Calculated properties

At the optB88-vdW//r2SCAN+rVV10 level, the reaction HfCp(NMe2)3 → C11H22HfN3* + H* (by C-H scission; HfCp(NMe2)3 = (cyclopentadienyl)tris(dimethylamido)hafnium) at a full inhibitor layer of 3-hexyne (bound by hexyne → C6H9* + ½ H2; 3.2 per nm²) on clean Ru(0001) surface (surface cell area 1.57 nm²) (remark: not checked against measurements; a product has no bond to the surface, and might desorb) shows a reaction energy from the separated reactants to the adsorbed products of 0.32 eV. At the rev-vdW-DF2 level, the reaction Ta((CH3)3CN)(N(CH3)2)2(NH2)* → Ta((CH3)3CN)(HN(CH3)2)(N(CH3)2)(NH)* on N-terminated ε-TaN(10-11) (remark: this method puts whole depositions too far uphill) shows a surface reaction energy ΔE, each adsorbate in its own cell of -0.33 eV. At the RPBE//rev-vdW-DF2 level, *Mo(OH)Cl3 → *MoOCl3 + *H over Mo(110) (remark: this method puts whole depositions too far uphill) shows a surface reaction energy ΔE, each adsorbate in its own cell of -0.61 eV. At the optB88-vdW//rev-vdW-DF2 level, the reaction Rh(MeCp)(chd)* + O* → Rh(MeCp)* + cyclo[CH(O)CHCH2CH2CHCH]* on Rh(211) (chd: 1,3-cyclohexadiene) (remark: this method puts whole depositions too far uphill) shows a surface reaction energy ΔE, each adsorbate in its own cell of -0.77 eV. At the r2SCAN+rVV10 level, the ligand transfer F* + AlCl(CH3)2 → Cl* + AlF(CH3)2, which hands Cl to a top Al atom (originally bonded to 3 O and 3 F) on fluorinated (0001)-oriented alpha-phase Al2O3, fluorine areal density 15.3×10¹⁴ cm⁻² (1.37 nm² supercell) (remark: not checked against measurements; a surface atom is also pulled from its site; the product has a lower form) shows a ΔE_rxn (separated reactants → separated products) of 2.65 eV and an energy change on desorption of the gaseous product of 1.93 eV. According to rev-vdW-DF2//r2SCAN+rVV10, the reaction SiHCl(g) → SiHCl* (addition to dangling bonds; one Si atom bonds to the bare site) at a bare Si atom on otherwise H-covered 4H-SiC(11-20) (co-adsorbed H on an adjacent C, slab supercell with 1.07 nm² surface area per side) (remark: not checked against measurements) has an energy of reaction, from isolated reactants to product of -2.13 eV. According to r2SCAN+rVV10//rev-vdW-DF2, the reaction CH2NH2* → CH2* + NH2* on Si-terminated C49-TiSi2(021) (axes a < c < b) (remark: not checked against measurements) has a surface reaction energy ΔE, each adsorbate in its own cell of -0.91 eV. At the RPBE//rev-vdW-DF2 level, *CH3C → *CH2C + *H over Pt(111) (remark: not checked against measurements) shows a surface reaction energy ΔE, each adsorbate in its own cell of 0.59 eV. At the rev-vdW-DF2 level, SiH3* → SiH2* + H* on the Si-terminated tetragonal WSi2(112) surface (remark: not checked against measurements) shows a surface reaction energy ΔE, each adsorbate in its own cell of -0.42 eV. At the RPBE//rev-vdW-DF2 level, the hydrogen-transfer step NH3* + Me-amd* → NH2* + HMe-amd* over Ir(111) (HMe-amd: N,N'-dimethylacetamidine, Me-amd: N,N'-dimethylacetamidinate) (remark: not checked against measurements) shows a surface reaction energy ΔE, each adsorbate in its own cell of 0.88 eV. According to r2SCAN+rVV10//rev-vdW-DF2, HCN* -> CN* + H* on γ-TiAl(110) with Al termination (remark: not checked against measurements; the slab's lower magnetic state isn't used) has a surface reaction energy ΔE, each adsorbate in its own cell of 0.10 eV. At the rev-vdW-DF2 level, the surface step SiIOC(CH3)(CHC(CH3)(O))* → SiOC(CH3)(CHC(CH3)(O))* + I* on the Si-terminated CoSi2(111) surface (remark: not checked against measurements) shows a surface reaction energy ΔE, each adsorbate in its own cell of 0.07 eV. At the r2SCAN+rVV10 level, the reaction [C2H5O]* + HfCp2Me2 → Me* + [C2H5O]Hf(C5H5)2Me (HfCp2Me2 = bis(cyclopentadienyl)dimethylhafnium) at a full inhibitor layer of ethanol (bound by EtOH → C2H5O* + ½ H2; 6.7 per nm²) on clean W(110) surface (surface cell area 1.48 nm²) (remark: not checked against measurements) shows a reaction energy from the separated reactants to the adsorbed products of -0.03 eV. At the rev-vdW-DF2//r2SCAN+rVV10 level, the reaction O-H* + Hf(NMe2)4 → O-Hf(NMe2)3* + HNMe2 (Hf(NMe2)4 = tetrakis(dimethylamido)hafnium) at a full inhibitor layer of 1,2,4-triazole (bound by triazole + OH* → C2H2N3* + H2O; 3.4 per nm²) on amorphous SiO2 surface with an OH density of 4.1 nm⁻² (surface cell area 1.45 nm²) (remark: not checked against measurements; one patch of a glass that a learned potential made; other bonds change too; the slab has a lower form) shows a reaction energy from the separated reactants to the adsorbed products of -1.67 eV and a ΔE_rxn (separated reactants → separated products) of -1.26 eV. At the rev-vdW-DF2 level, the reaction CH2NCHC(CH2)O* → CH2C(O)CHNCH* + H* on Cu(111) (remark: not checked against measurements) shows a surface reaction energy ΔE, each adsorbate in its own cell of 0.75 eV. At the r2SCAN+rVV10//rev-vdW-DF2 level, the reaction Ru(dmbd)* → Ru* + dmbd* on Ru/Si-terminated CsCl-type RuSi(110) (dmbd: 2,3-dimethylbutadiene) (remark: this method puts whole depositions too far uphill) shows a surface reaction energy ΔE, each adsorbate in its own cell of 1.05 eV. According to r2SCAN+rVV10, the reaction O-H* + Ru(EtCp)2 → O-Ru(EtCp)* + EtCpH (Ru(EtCp)2 = bis(ethylcyclopentadienyl)ruthenium) at a full inhibitor layer of (dimethylamino)trimethylsilane (bound by SiMe3(NMe2) + H* → SiC3H9* + C2H7N; 2.5 per nm²), less one molecule per cell, on amorphous HfO2 surface with an OH density of 6.7 nm⁻² (surface cell area 1.19 nm²) (remark: not checked against measurements; one patch of a glass that a learned potential made) has a reaction energy from the separated reactants to the adsorbed products of 0.80 eV and a ΔE_rxn (separated reactants → separated products) of 1.40 eV. According to rev-vdW-DF2, the reaction Mo(N(CH3)2)* + H* → Mo* + HN(CH3)2* on Si-terminated tetragonal MoSi2(112) (remark: this method puts whole depositions too far uphill) has a surface reaction energy ΔE, each adsorbate in its own cell of 0.68 eV. According to r2SCAN on r2SCAN+rVV10 geometries, the reaction Si-N + HCl → Si-Cl + H-N of one molecule with one Si-N bond in amorphous phase of Si3N4 (for cleavage of one 1.66 Å bond chosen for its low final-state energy, with attack on Si bound to 4 N and the leaving N bridging 3 Si at 113° and 121° to the cleaved bond) (remark: the same calculation in r2SCAN+rVV10 missed its lab check on reaction energies; a learned potential made the glass; other bonds change too; the molecule splits at another bond first; the attacked bond doesn't fully break) has an overall reaction energy from the free gas molecule and guest-free glass to the product (negative if downhill) of 0.27 eV. At the RPBE//rev-vdW-DF2 level, Ir(C2H5)(CO)3* dissociation into Ir(CO)3* and C2H5* on the Al/Ir-terminated IrAl(110) surface (remark: this method puts whole depositions too far uphill) shows a surface reaction energy ΔE, each adsorbate in its own cell of -0.18 eV. According to r2SCAN+rVV10//rev-vdW-DF2, the surface reaction CH3CH2CH3_ads → CH3CH2CH2_ads + H_ads on NiSi(010) terminated by both Ni and Si atoms (axis convention b < a < c) (remark: not checked against measurements) has a surface reaction energy ΔE, each adsorbate in its own cell of -0.84 eV. According to r2SCAN+rVV10, the reaction O-H* + Ti(NMe2)4 → O-Ti(NMe2)3* + HNMe2 (Ti(NMe2)4 = tetrakis(dimethylamido)titanium) on amorphous TiO2 with 4.1 OH per nm² (1.46 nm² cell) (remark: not checked against measurements; one patch of a glass that a learned potential made) has a reaction energy from the separated reactants to the adsorbed products of -2.55 eV, a ΔE_rxn (separated reactants → separated products) of -1.88 eV and a gaseous product desorption energy of 0.67 eV. At the rev-vdW-DF2 on r2SCAN+rVV10 geometries level, the reaction Zr-O + H2 → Zr-H + H-O of one molecule with one Zr-O bond in amorphous ZrO2 (mean over 3 typical bonds) (remark: the same calculation in r2SCAN+rVV10 missed its lab check on reaction energies; a learned potential made the glass; the search is unsure in glasses with a metal; at some sites the attacked bond doesn't fully break) shows an overall reaction energy from the free gas molecule and guest-free glass to the product (negative if downhill) of 1.51 eV. At the RPBE//rev-vdW-DF2 level, the reaction cyclo[CH2CH2CH2CHCHCH]* → chd* + H* on Mo/N-terminated β-Mo2N(001) (chd: 1,3-cyclohexadiene) (remark: not checked against measurements) shows a surface reaction energy ΔE, each adsorbate in its own cell of -0.23 eV. According to r2SCAN+rVV10//rev-vdW-DF2, the reaction CH4* → CH3* + H* on Al-terminated RuAl(100) precovered with 5.6 CH3 per nm² (1.07 nm² cell) (remark: not checked against measurements; the layer rearranges into a higher form than its reference, and a lower one may exist) has a surface reaction energy ΔE, each adsorbate in its own cell of 0.37 eV. At the rev-vdW-DF2 level, the reaction Al(N(CH3)2)3* + Ni(tmeda)Cl2* → Al(N(CH3)2)3Cl* + Ni(tmeda)Cl* on Al/Ni-terminated NiAl(110) (tmeda: tetramethylethylenediamine) (remark: this method puts whole depositions too far uphill) shows a surface reaction energy ΔE, each adsorbate in its own cell of -0.85 eV. At the r2SCAN+rVV10//rev-vdW-DF2 level, the reaction Co(Me-amd)2* + O* → Co(CH3NC(CH3)NCH2)(Me-amd)* + OH* on Co(0001) (Me-amd: N,N'-dimethylacetamidinate) (remark: this method puts whole depositions too far uphill; its magnetic state may differ from rev-vdW-DF2's) shows a surface reaction energy ΔE, each adsorbate in its own cell of 0.26 eV. According to optB88-vdW//rev-vdW-DF2, the decomposition of chemisorbed or physisorbed Ti(NH3)Br2 to surface-bound Ti(NH3)Br and Br on N/Ti-terminated TiN(100) (remark: this method puts whole depositions too far uphill) has a surface reaction energy ΔE, each adsorbate in its own cell of 1.01 eV. At the optB88-vdW//r2SCAN+rVV10 level, the reaction O-H* + MoCl5 → O-MoCl4* + HCl at a full inhibitor layer of (dimethylamino)trimethylsilane (bound by SiMe3(NMe2) + H* → SiC3H9* + C2H7N; 3.9 per nm²), less one molecule per cell, on amorphous Ta2O5 with 4.7 OH per nm² (1.27 nm² cell) (remark: not checked against measurements; a product has no bond to the surface, and might desorb; a surface atom is drawn up, over an unknown barrier; one patch of a glass that a learned potential made; the slab has a lower form) shows a ΔE_rxn (separated reactants → separated products) of 0.70 eV. At the rev-vdW-DF2 level, the reaction SiCl3N(CH3)2* → SiCl2N(CH3)2* + Cl* on Si-terminated ZrSi2(021) (axes c < a < b) (remark: not checked against measurements) shows a surface reaction energy ΔE, each adsorbate in its own cell of -1.41 eV. According to rev-vdW-DF2, C6* chain scission to CCCCC* and C* over Si-terminated NbSi2(10-12) (chain-C6: a chain of bare carbon atoms) (remark: not checked against measurements) has a surface reaction energy ΔE, each adsorbate in its own cell of 0.74 eV. At the rev-vdW-DF2 level, scission of SiCl2CH2CHCH2* into SiClCH2CHCH2* and Cl* on the (011) face of IrSi terminated by Si (axes b < a < c) (remark: not checked against measurements) shows a surface reaction energy ΔE, each adsorbate in its own cell of -0.55 eV.